First-principles data

| formula | case | method | remark | result |
|---|---|---|---|---|
| (001) silicon with a SiO2 overlayer | Si dangling bond (backed by three Si, a centre of the Pb family) with added H near the interface, 1.0 Å into the Si from interface 1 | HSE06 hybrid DFT | one site in one model | net magnetic moment (spin only) in charge state 0 0.00 μB |
| a Si vacancy near the interface of SiO2 on Si0.75Ge0.25(110) strained to Si | 8.7 Å into the Si0.75Ge0.25 from interface 1, at a site bonded to 3 Ge + 1 Si | HSE06 hybrid DFT | one site in one model | net magnetic moment (spin only) in charge state -3 1 μB; shortest interatomic distance across the vacant site, Si-Ge, for charge state q = -3 2.98 angstrom; maximum Hirshfeld spin moment on a single atom (Si), charge state -3 0.27 μB |